DFT results

RPBE gives lateral Sn diffusion within the coincidence-lattice interface of Rh(111) on Ti-terminated TiN(111) (surface cell ratio 16:13, misorientation 13.9°, ε1 = -0.4% and ε2 = -0.4% in TiN) (remark: the same calculation in r2SCAN missed its lab check; an idealized interface; metastable, as the host can rebuild around the defect) an energy difference between the substitutional Sn–vacancy pair on Rh sites and the most stable state of Sn there of 1.13 eV.